First-principles data

- rhombohedral Rb2CdHf3O8 (space group R3m, rhombohedral): HSE computed smallest direct band-gap energy E_g,dir 5.11 eV, bandgap calculated with spin–orbit coupling (SOC) 4.79 eV, computed lowest direct bandgap including spin-orbit interaction 5.10 eV